First-principles data

Ni3Ir2Si5 in C2/m was studied in r2SCAN, where its average distance from the Ni site to the atoms in its nearest-neighbour shell equals 2.523 Å.
hafnium titanium copper silicide (HfTi₂Cu₄Si₄) in Imm2 ((010) in-plane biaxial strain of -0.5%) was studied in CHGNet 0.3.0 (machine-learned potential), where its energy relative to the unstrained structure equals 0.453 meV per atom and its mean biaxial stress (tension positive) equals -0.969 GPa.
Sn₄GeTe₅ in I4 was studied in PET-OMAD-S (machine-learned potential), where its average volume per atom equals 30.0 Å³/atom.
Within r2SCAN+D3(BJ)-ATM, C₄H₆N₂O₄ in P1̄ is found to have a calculated smallest direct gap of 3.492 eV.
intermetallic MgFeRh₄Al₂ in P4/mmm was studied in HSE06, where its lowest q = 0 optical phonon frequency ν_opt (minus sign if imaginary) equals 149.8 1/cm.
lithium radium rhenium oxide (LiRa₂ReO₆) in Fm3̄m was studied in revTPSS, where its E_f equals -2.27 eV/atom.
molybdenum niobium telluride (Mo₂NbTe₆) in C2/m (in the Mo₂VTe₆ lattice) was studied in HSE06, where its total magnetic moment per atom equals 0.00 Bohr magnetons per atom.
Within PBEsol, magnesium cadmium zinc selenide (MgCdZnSe₃) in P6₃mc (at 6 GPa) is found to have a me* of 0.12 m₀.